r2SCAN and HSE06 run on K2TcF6 (potassium hexafluorotechnetate(IV)) (No. 164) finished: static dielectric constant = 6.7
r2SCAN and r2SCAN+rVV10 run on In3YLa2Te6 (No. 12) finished: static dielectric constant = 23.9
DFT (r2SCAN) run on stillwellite-type barium borophosphate finished: static dielectric constant = 7.8
DFT (r2SCAN) run on Ag2MgSiS4 (I-4) finished: static dielectric constant = 7.7